First-principles data

According to r²SCAN, the (11-20) IrCo$_{4}$Ag$_{3}$ surface [P3m1, no. 156] (5.3 Å slab) has a mean NN distance of 2.491 Å, a z$_{max}$ − z$_{min}$ of the slab's atomic positions of 4.570 Å and a closest atom–atom distance of 2.301 Å.

At the HISS level, the (001) BaTiO$_{3}$ surface [C2/c, no. 15] (8.9 Å slab) shows an IP of 7.10 eV.

According to LDA, the (100) TaRuCo$_{2}$ surface [I4/mmm, no. 139] (9.2 Å slab) has a calculated band-gap energy of 0.00 eV.

At the r²SCAN level, the (010) surface of SrZnO2 [Pnma] (6.6 Å film) shows an IP of 5.03 eV.

According to PET-OMat-S (machine-learned potential), SrInP [P4/nmm] has a formation energy from the elements of -0.72 eV/atom.

At the TM level, a neutral Rh-on-Si antisite defect (9-fold site) in HfRh$_{6}$Si$_{4}$ [P-6m2, no. 187] (33-atom simulation cell) shows a density of states within about 0.4 eV of the Fermi energy of 0.633 states/eV per atom.

According to PBEsol, ScLiSe2 [P-421m] has a mean atomic volume of 20.4 Å^3/atom.

According to r²SCAN, ScIn$_{5}$CN$_{5}$ [P1, no. 1] (two widely spaced dopants) (remark: doubtful: the moment doesn't fit the electron count, so bands are partly filled on this k-mesh) has a net spin magnetisation per cell of 1.89 μ_B and a maximum local spin moment of 0.603 μ_B.